Calculated properties

| compound | space group | theory | ΔH_f [eV/atom] |
|---|---|---|---|
| orthorhombic GeSb₂O₅ | Pnma | r2SCAN+rVV10 | -1.49 |